| compound | system | theory | remark | ¹¹⁵In C_Q [MHz] | asymmetry parameter of the nuclear quadrupole interaction |
|---|---|---|---|---|---|
| a-InGaZnO$_4$ obtained at a quenching rate of 270 K ps⁻¹ | In atom (with a share of the trapped electrons; neighbours O at 2.10, 2.20, 2.36 and 2.37 Å; nearest metal Ga at 2.64 Å; 2.53 Å from the defect) at interstitial H (charge -1; as a hydroxyl; nearest metals Zn at 2.4 Å, Zn at 2.4 Å, In at 2.5 Å, Ga at 2.6 Å and In at 2.6 Å) | r2SCAN | such values missed their lab check, which had only other elements; a learned potential made the glass; metals trap two of the electrons, and in HSE06 such forms are almost never as stable as charge +1 | -383 | 0.36 |
| amorphous indium-zinc oxide (2:1 In:Zn) | In atom (bonded to 5 O and 1 H; to 6 O without the defect; 2.00 Å from the defect) at an O vacancy holding one H (charge +1; as H on metal; the missing O was bonded to 3 In; nearest metals In at 2.0 Å, In at 2.1 Å, In at 2.8 Å, In at 3.3 Å and In at 3.7 Å) | r2SCAN | such values missed their lab check, which had only other elements; a learned potential made the glass; the sign means little, as η is near 1 | -108 | 1 |